DFT results

At the PBEsol+DMFT level, substitutional chlorine on the fluorine site (Cl<sub>F</sub>) (site 4 of 5) in NaZr<sub>2</sub>VF<sub>11</sub> (space group No. 12) (substituted fraction x = 1/22) shows a maximum dynamically screened moment of a d shell in the paramagnetic state of 2.965 Bohr magnetons and a maximum equal-time d-shell moment of 3.005 Bohr magnetons.
At the HSE03 level, a (010)-oriented surface of LuWO<sub>4</sub> (space group No. 13) (11.0-Å-thick slab) (remark: doubtful) shows a theoretical E<sub>g</sub> (direct) of 0.449 eV.
At the HSE06 level, the neutral zinc vacancy (V<sub>Zn</sub>) in MgCd<sub>2</sub>ZnSe<sub>4</sub> (space group No. 6) (32-atom simulation cell) shows a theoretical occupied-unoccupied gap of 0.000 eV.
At the mBEEF level, substitutional hafnium on the cobalt site (Hf<sub>Co</sub>) in L12 TaCo<sub>3</sub> (space group No. 221) (substituted fraction x = 1/24) (remark: doubtful: it includes the strain energy of another functional's geometry) shows a substitution energy of 1.26 eV.
At the PBEsol level, substitutional phosphorus on the tellurium site (P<sub>Te</sub>) (site 5 of 5) in Zn<sub>8</sub>Se<sub>3</sub>Te<sub>5</sub> (space group No. 156) (substituted fraction x = 1/15) shows a substitution energy of 0.86 eV.
According to PBEsol, a film with its surfaces parallel to the (001) planes of iron difluoride (film thickness ~10 Å) (remark: not the ground state) has a magnetic moment per atom of 1.33 μB/atom.
At the HISS level, a (010)-oriented surface of La<sub>3</sub>Pd<sub>2</sub>Au<sub>3</sub> (space group No. 63) (10.5-Å-thick slab) shows a work function φ of 2.84 eV.
At the vdW-DF-cx level, Bi substituting for As (8-fold site) in WAs2 (space group C2/m) (1 in 24) shows a density of states within about 0.4 eV of the Fermi energy of 0.417 states/eV per atom.
According to HSE06, the neutral tungsten vacancy (V<sub>W</sub>) in ScInW<sub>2</sub>O<sub>8</sub> (space group No. 164) (36-atom simulation cell) has an average outward movement of the atoms coordinating the defect site of 0.083 angstrom and a maximum atomic displacement in the host lattice of 2.906 angstrom.
According to HSE06, the (110) surface of Sc4GeO8 (space group C2/m) (8.9 Å film) has an ionisation energy of 6.42 eV.
According to r2SCAN, a (001)-oriented surface of CaAuGa (space group No. 12) (10.7-Å-thick slab) has a density of states within about 0.2 eV of the Fermi energy of 0.376 states/eV per atom.
At the PBEsol level, the (010) surface of MgLu2TiO6 (space group P21/c) (8.3 Å film) shows a surface energy of 1.40 J m-2.